First-principles data

With SevenNet-l3i5 (machine-learned potential), we obtain for CsCl-type cobalt aluminide a volume of 11.6 Å³ per atom. Calculations on the neutral $\mathrm{Va_{O}}$ defect (next to 1 Ga) in GaO$_{4}$TlZn in R3m (28 atoms/cell) with HSE06@PBE yield a calculated widest gap near the Fermi level of 1.436 eV and a calculated gap between filled and empty levels of 1.436 eV. Calculations on a 2D sheet of ordered MoS$_{1.5}$Se$_{0.5}$ with r2SCAN yield a mean electron effective mass of 0.44 electron masses. With PW91, we obtain for the (010) surface plane of GeMoSi$_{3}$W in Amm2 (4.6 Å thick film) (remark: doubtful: it includes the strain energy of another functional's geometry) a surface energy of 1.89 J/m².